DFT results

yttrium nickel silicide YNiSi$_{3}$ [#65] | the RPA on the bulk modulus (on r2SCAN's orbitals) | bulk modulus by the RPA: 126 GPa
titanium tungsten nitride Ti$_{3}$WN$_{4}$ [#221] | the RPA on the bulk modulus (on r2SCAN's orbitals) | bulk modulus by the RPA: 315 GPa
Zr$_{4}$BN$_{3}$ [#221] | the RPA on the bulk modulus (on r2SCAN's orbitals) | bulk modulus by the RPA: 235 GPa
NiPtSi2 [P21/m] | the RPA on the bulk modulus (on r2SCAN's orbitals) | bulk modulus by the RPA: 186 GPa